## AgBiBa6N2 (space group P-6m2)
PBEsol results
remark: doubtful: the cell and its end members may not have kept one structure
excess enthalpy over a mechanical mixture of P63/mmc BiBa3N and P63/mmc AgBa3N: 23.09 meV per atom